DFT results

At the r²SCAN+rVV10 level, the band of the O-H stretch of OH bonded to B and Hf (mixed with the O-H stretch of weakly hydrogen-bonded OH bonded to Si; one mode per cell) at the reacting site after the step B-O-H* + HfCl4 → B-O-HfCl3* + HCl (earlier: BCl3 binds at O-H and loses Cl as HCl, then H2O replaces the grafted group's Cl with OH, releasing HCl (twice)) on alpha-cristobalite SiO<sub>2</sub> (101) surface carrying 4.9 × 10¹⁴ single silanols/cm² (1.6 nm² supercell) (remark: not checked against measurements; the product may have lower forms) shows a per-cell infrared absorption intensity for light polarized normal to the surface of 24 km/mol.

According to rev-vdW-DF2, the band of the bend of SiH bonded to three Si (2 modes per cell) beside the reacting site before the step SnH4(g) → SnH3* + H* (at two bonded surface atoms (bare Si and bare Si)) on otherwise H-covered Si(110) (1.3 nm² cell) (remark: not checked against measurements) has a per-cell infrared absorption intensity for light polarized normal to the surface of 1.2 km/mol.

According to rev-vdW-DF2, the band of the rock of NH2 bonded to Si (mixed with the bend of CH bonded to two C and Ru; 2 modes per cell) at the reacting site after the step N-H* + RuCp2 → N-Ru(C5H5)* + CpH on β-Si3N4(0001) with 6.0 NH2 and 6.0 NH per nm² (1.5 nm² cell) (remark: not checked against measurements; the product may have lower forms) has a per-cell infrared absorption intensity for light polarized normal to the surface of 38 km/mol.

At the GGA-PBEsol level, the band of the O-H stretch of hydrogen-bonded OH bonded to Ga and In (one mode per cell) at the reacting site after the step O-GaMe2* + H2O → O-GaMe(OH)* + CH4 (earlier: GaMe3 binds at O-H and loses Me as CH4) on amorphous InGaZnO4 with 6.9 OH per nm² (1.2 nm² cell) (remark: not checked against measurements; one small patch, and a learned potential made the glass; the product may have lower forms; rough, from few k-points) shows an IR band intensity per simulation cell (sum over both field directions parallel to the surface) of 1500 km/mol.

According to GGA-PBEsol, the band of the bend of OH bonded to two Al (the 2nd highest in wavenumber of 3 such; 5 modes per cell) at the reacting site after the step O-H* + (O)2MoF4* → (O)3MoF3* + HF (earlier: MoF6 binds at O-H and loses F as HF, then the grafted group loses F as HF to another O-H) on hydroxylated α-Al2O3(0001), with 15.3 bridging OH per nm² (1.4 nm² cell) (remark: not checked against measurements; the product may have lower forms) has a per-cell infrared absorption intensity for light polarized normal to the surface of 52 km/mol.